First-principles data

Compound	Space group	Method	Result
Nb3Ni2	I4/mmm	PBEsol	resistivity times mean free path, ρλ (in the basal plane) 7.187 10⁻¹⁶ Ω m²; resistivity times mean free path, ρλ (along c) 16.55 10⁻¹⁶ Ω m²; Poisson's ratio (Hill average) 0.377
Ta3In3Al2	P-62m	vdW-DF3-opt2	energy of formation 0.14 eV/atom